First-principles data

* Ga2Al4N5As [Cm], C substituting for N (site 2 of 5), 1 in 10: MACE-MPA-0 (machine-learned potential) ΔE<sub>sub</sub> 2.72 eV
* tetragonal ZrTi<sub>2</sub>TaGe<sub>2</sub> [P4mm], neutral vacancy on the titanium sublattice, 24-atom cell, from the pure elements: BEEF-vdW (remark: doubtful: it includes the strain energy of another functional's geometry) formation energy E<sub>f</sub> 1.76 eV
* tetragonal Nb<sub>4</sub>VMn<sub>5</sub> [P4/mmm]: vdW-DF2 density of states within about 0.2 eV of the Fermi energy 0.364 states/eV per atom
* chalcopyrite AgAlTe<sub>2</sub>: optB86b-vdW (remark: doubtful: it includes the strain energy of another functional's geometry) formation energy -0.30 eV per atom
* (010) monoclinic Ca<sub>2</sub>Mg<sub>3</sub>Au<sub>2</sub>Ga surface [Cm], 4.4 Å film: SOGGA (remark: doubtful: it includes the strain energy of another functional's geometry) surface energy γ 0.96 J m⁻²
* IrCoF6 [R-3, rhombohedral], Fe_Co, substituted fraction x = 1/4: BEEF-vdW (remark: doubtful: it includes the strain energy of another functional's geometry) ΔE<sub>sub</sub> -1.19 eV
* (11-20) rhombohedral Pb<sub>4</sub>SnSeTe<sub>4</sub> surface [R-3m], 9.0 Å film: HSE06 VBM depth below vacuum 4.89 eV
* rhombohedral Sc<sub>4</sub>IrAg<sub>3</sub> [R-3m], neutral vacancy on the silver sublattice (next to 3 Ag, 3 Ir and 8 Sc), 32-atom cell, from the pure elements: PBEsol formation energy E<sub>f</sub> 0.91 eV
* (110) tetragonal Ti<sub>4</sub>Ag<sub>3</sub> surface [I4/mmm], 10.2 Å film: PBEsol WF 3.96 eV
* monoclinic NaBaBO<sub>3</sub> [C2/m]: DSH calculated largest E<sub>g</sub> near the Fermi energy 7.631 eV, calculated occupied-unoccupied gap 7.631 eV
* Zn5SeTe4 [Cm], (010) surface, 8.5 Å film: BEEF-vdW calculated minimum vertical band gap 1.798 eV
* orthorhombic ordered In<sub>0.25</sub>Ga<sub>0.75</sub>P<sub>0.75</sub>Sb<sub>0.25</sub> [Pmm2], tin-on-antimony substitution, 1 in 4: r²SCAN ΔE<sub>sub</sub> 0.50 eV
* (10-10) trigonal Ni<sub>2</sub>Zn<sub>2</sub>Ge surface [P-3m1], 3.4 Å film: r²SCAN surface energy γ 1.77 J m⁻²
* orthorhombic Ta<sub>5</sub>Pt [Cmmm]: PBEsol (remark: without LO-TO splitting) ω<sub>max</sub>(Γ) 188 cm⁻¹
* NbRuCu [I4mm], Ta substituting for Nb, 1 in 9: r²SCAN lattice parameter a 3.244 Å, unit-cell parameter c 8.286 Å, ⟨d<sub>NN</sub>⟩ (dopant site, 10-fold coordination) 2.690 Å, ΔV/V (per-atom volumes) -0.044 %
* V5Si [Cmmm], (010) surface, 6.1 Å film: r²SCAN WF 5.16 eV